Simulation summary

* TaHf2CN2 in I4/mmm: GGA-PBEsol electronic density of states near the Fermi level (within about 0.2 eV) 0.263 states/eV per atom, direction-averaged ωp 7.323 eV, unscreened plasma energy in the basal plane 8.484 eV, unscreened plasma frequency along c 4.113 eV, ρ × λ (directional average) 8.725 10⁻¹⁶ Ω m², ab-plane ρ × λ 6.710 10⁻¹⁶ Ω m²